With LAK on r²SCAN geometries, we obtain for an O atom (bonded to 1 In, 2 Ga and 1 Zn; 3.28 Å from the defect) at an O vacancy (charge 0; the missing O was bonded to 1 In, 1 Ga and 1 Zn; nearest metals Ga at 1.8 Å, In at 2.1 Å, Zn at 2.4 Å, Ga at 2.8 Å and Ga at 3.2 Å) in non-crystalline InGaZnO4 (remark: such values missed their lab check; a learned potential made the glass; it may ionize in a larger cell; the sign means little, as η is near 1) a nuclear quadrupole coupling constant C_Q of ¹⁷O of -1.35 MHz.